{"compound": "3C-SiC", "system": "nickel-on-carbon substitution, 1E20 defects/cm3 of charge +2, Ni shifted off its lattice site (interstitial-like, adjacent vacancy), phonon scattering by carriers not included", "method": "HSE06 (partly with r²SCAN force constants) + T-matrix and Boltzmann transport", "remark": "the same calculation in r2SCAN missed its lab check on dopants that give free carriers; the defect's scattering is probably a little low; from a small supercell, whose images affect the defect strongly", "mean defect-induced phonon scattering rate at 2 THz [ns⁻¹]": 0.97, "mean defect-induced phonon scattering rate at 3 THz [ns⁻¹]": 15, "mean defect-induced phonon scattering rate at 4 THz [ns⁻¹]": 230, "mean defect-induced phonon scattering rate at 6 THz [ns⁻¹]": 230, "mean defect-induced phonon scattering rate at 8 THz [ns⁻¹]": 170, "mean defect-induced phonon scattering rate at 12 THz [ns⁻¹]": 150}